formula & symmetry & system & method & remark & result \\
\hline
amorphous indium gallium zinc oxide with an atomic ratio of In:Ga:Zn = 2:1:3 & - & Zn atom (bonded to 4 O; 3.77 Å from the defect) at interstitial H (charge -1; as a hydroxyl; nearest metals Zn at 2.5 Å, Ga at 2.7 Å, Zn at 2.7 Å, In at 2.9 Å and In at 2.9 Å) & LAK on r2SCAN geometries & such values missed their lab check; a learned potential made the glass; it may ionize in a larger cell; metals trap two of the electrons, and in HSE06 such forms are almost never as stable as charge +1; includes a lasting rearrangement of the glass & ⁶⁷Zn NMR quadrupolar coupling parameter C_Q 32.0 MHz \\
the aqueous cleavage of the Si-N bond of Si(NHSiH3)F2-NHSiH3 (a cluster model of silicon nitride) by H3PO4 with H3O⁺ & - & 3 further explicit waters, etchant at 1 mol/L, its parts already together, associative path & LC-ωPBE-D3(BJ)/SMD//B3LYP-D4 & this method missed its lab check; the vibrations don't confirm a saddle & ΔG‡(TS2) with respect to the separated reactants for Si–N bond scission at 25 °C 16.0 kJ mol⁻¹ \\
amorphous Hf$_{2}$Si$_{2}$O$_{5}$N$_{2}$ network & - & reaction Hf-O + H2 → Hf-H + H-O of one molecule with one Hf-O bond, at one 2.11 Å bond picked for a low product, with the attacked Hf bonded to 4 O and 2 N, and the leaving O to 3 Hf at angles of 91° and 122° to the bond, at the transition state & r2SCAN+rVV10 & a learned potential made the glass & imaginary frequency ω$_{i}$ of the unstable mode in an otherwise rigid glass 433 1/cm; Hf–O distance for the scissile bond (attacked to departing atom) 3.47 Å; distance from the molecule-derived attacking H to the attacked Hf site 2.05 Å; H(attacking)–H(transferred) distance 0.87 Å; distance d(O–H) between the leaving and transferred atoms 1.48 Å \\
clean wurtzite ZnO(10$\bar{1}$0) & - & ordered monolayer of the thiol C7H8S (R-SH → RS* + H*, R = benzyl, H* on a surface anion), 2.39 molecules per nm², 2 per cell & BEEF-vdW on rev-vdW-DF2 geometries & this kind of calculation missed its lab check; such changes were mostly too negative & work function change upon coating (vacuum level shift, no band bending) -0.94 eV \\
3C-SiC & F-43m & Ag on Si's site, 3C polytype, charge +1, spin 1, about C3v symmetry, nucleus: C with 4 Si at 1.89 Å, 2.92 Å from the atom with the most spin, mean of 3 alike & r2SCAN on HSE06 geometries & - & integrated spin magnetization in the atom's Voronoi volume 0.029 electrons \\
tetragonal ZnMgSe$_{2}$ & P$\bar{4}$m2, #115 & point defect $\mathrm{Ni_{Mg}}$, an ordered alloy & HSE06 & less sure for a partly filled d or f shell; the host's gap may be too narrow; this method missed its lab check & (0/−1) charge transition level above the VBM 2.26 eV; (0/−1) charge transition level below the CBM 0.69 eV \\
2 H added to a Ga vacancy near the interface of a-Al$_{2}$O$_{3}$ deposited on a-InGaZnO$_{4}$ & - & 2.2 Å into the amorphous InGaZnO4 from interface 1 & r2SCAN & one site in one model; includes a wider rearrangement of the stack; not checked against measurements & passivation energy gain relative to 2 free H atoms (positive = bound), for charge +3 both with and without the added atoms 8.49 eV; passivation energy gain relative to 2 free H atoms (positive = bound), for charge +2 both with and without the added atoms 8.46 eV; passivation energy gain relative to 2 free H atoms (positive = bound), for charge +1 both with and without the added atoms 8.80 eV; passivation energy gain relative to 2 free H atoms (positive = bound), for charge 0 both with and without the added atoms 8.69 eV \\
reaction MoH2Cp2* → MoHCp2* + H* on Mo(321) precovered with 6.6 CO per nm² & - & 1.67 nm² cell & rev-vdW-DF2 & - & TS Mo···H distance (bond cleavage) 3.09 Å; rigid-slab imaginary frequency at the first-order saddle point, given as a positive number 572 1/cm; net atomic Bader charges summed over the adsorbate in the transition state -1.13 e; E$_{ZPE}$(TS) − E$_{ZPE}$(IS) -0.03 eV \\
cubic AlIr & Pm$\bar{3}$m, #221 & (111) surface, 15.5 Å slab, relaxed in the 1×1 cell, cut between atomic planes 0.86 Å apart, with Al outermost on one side and Ir on the other, on the side cut with Al outermost, for the Ir atom 0.87 Å below the outermost atom & r2SCAN & r2SCAN probably overstates the clean faces' magnetism & outward displacement from the ideal bulk position -0.08 Å; in-plane displacement from the bulk position 0.00 Å; Bader charge -3.13 e; shortest iridium-aluminum distance 2.482 Å \\
single H dopant replacing a host atom 4.6 Å under the W(100) surface & - & H sits at the side of the vacancy, whose formation is included & r2SCAN+rVV10 on rescaled rev-vdW-DF2 geometries & the same calculation in rev-vdW-DF2 missed its lab check on pure metals & defect formation energy of substitutional H at W site, referenced to gaseous ½ H$_{2}$ and elemental solid W 3.63 eV \\
InGaZnO4 & P2/m & Li on Zn's site next to Mg on Zn's site, Ga and Zn ordered in rows, charge 0, spin 1/2, about C1 symmetry & HSE06 & - & total spin population on the Ga atoms -0.01 electrons; total spin population on the In atoms 0.00 electrons; total spin population on the Li atoms -0.01 electrons; total spin population on the Mg atoms 0.00 electrons; total spin population on the O atoms 1.02 electrons; total spin population on the Zn atoms 0.00 electrons \\
CH$_{3}$ on the CH$_{3}$O-modified Al$_{3}$Ta(110) slab (aluminum termination, initial CH$_{3}$O surface density 8.6 per nm²) & - & 1.4 nm² cell & rev-vdW-DF2 & this method missed its lab check on clean surfaces; the surface itself rearranges; the layer rearranges into a higher form than its reference, and a lower one may exist; the layer has a lower arrangement that the search missed & adsorbate binding energy (negative = attractive) -1.73 eV; change in E$_{ads}$ with respect to the pristine surface (positive = less strongly bound) 0.40 eV \\